Mg2In2S3Te2 in P-3m1, trigonal; vdW-DF3-opt1 (remark: doubtful: it includes the strain energy of another functional's geometry); formation energy: -0.89 eV/atom
La3Sb2Te in P-3m1, trigonal; LDA; formation energy: -1.44 eV/atom